DFT results

| crystal | space group | case | method | remark | γ_surf [J m⁻²] |
|---|---|---|---|---|---|
| Hf2Ga5(100) slab | #127 | film 9.3 angstroms in thickness | DFT (LDA) | doubtful: it includes the strain energy of another functional's geometry | 1.7 |
| RbSr2BiO5(100) slab | #71 | film 8.5 angstroms in thickness | MS-PBEl | doubtful: it includes the strain energy of another functional's geometry | 0.5 |
| BiIn3S6(010) slab | #11 | film 7.7 angstroms in thickness | DFT-r2SCAN | - | 0.4 |
| vacancy-ordered double perovskite rubidium hexachlorozirconate(111) slab | #225 | film 11.7 angstroms in thickness | DFT (LDA) | doubtful: it includes the strain energy of another functional's geometry | 0.2 |